* orthorhombic Al1 Nb1 in Cmmm, orthorhombic: r2SCAN meta-GGA real part of the dielectric constant at a wavelength of 633 nm -4.3, imaginary part of the dielectric constant at a wavelength of 633 nm 18